[HSE] W2Te3Se [Pm, no. 6]: computed Eg (with SOC) = 0.00 eV
[r2SCAN+rVV10] BaSr3Pt [Cmc21]: Vzz(Ba) = -2.85 ×10²¹ V/m², asymmetry parameter of the electric field gradient at Ba = 0.87, Ba quadrupolar coupling constant CQ (absolute value) = 16.3 MHz, highest Ba NQR frequency = 9.09 MHz